Computed values

We ran DFT-r2SCAN on SrAg2 (Imma) and found that its room-temperature resistivity is 10.0 μΩ·cm. We ran DFT-r2SCAN on C15 YRh₂ and found that its room-temperature resistivity is 25.0 μΩ·cm. When BaAl2Si2 (Cmcm) is calculated with DFT-r2SCAN, the room-temperature resistivity is 61.0 μΩ·cm. When Er₄Ni₂InGe₄ (C2/m) is calculated with DFT-r2SCAN, the room-temperature resistivity is 47.0 μΩ·cm. When Ca2N (R-3m) is calculated with DFT-r2SCAN, the room-temperature resistivity is 9.8 μΩ·cm. We ran DFT-r2SCAN on BaRh₂P₂ (I4/mmm) and found that its room-temperature resistivity is 36.0 μΩ·cm. We ran DFT-r2SCAN on Sr3Al2Ge2 (Immm) and found that its room-temperature resistivity is 65.0 μΩ·cm. When V₂WMo₂ (R3̄m) is calculated with PBEsol+SOC, the room-temperature resistivity is 7.0 μΩ·cm. When BiSc3Te2 (I4/mmm) is calculated with DFT-r2SCAN, the room-temperature resistivity is 47.0 μΩ·cm. When ZrTa₂Al₄ (I4/mmm) is calculated with DFT-r2SCAN, the room-temperature resistivity is 38.0 μΩ·cm. We ran DFT-r2SCAN on LaRhSn (P-62m) and found that its room-temperature resistivity is 120.0 μΩ·cm. When ScOsGe (P6̄2m) is calculated with PBEsol+SOC, the room-temperature resistivity is 98.0 μΩ·cm. We ran PBEsol+SOC on ThPt (Cmcm) and found that its room-temperature resistivity is 18.0 μΩ·cm. When ordered Hf₀.₅Zr₀.₅C (R3̄m) is calculated with PBEsol+SOC, the room-temperature resistivity is 15.0 μΩ·cm. When CaRuAsF (P4/nmm) is calculated with DFT-r2SCAN, the room-temperature resistivity is 29.0 μΩ·cm. When LaAgSb₂ (P4/nmm) is calculated with PBEsol+SOC, the room-temperature resistivity is 29.0 μΩ·cm.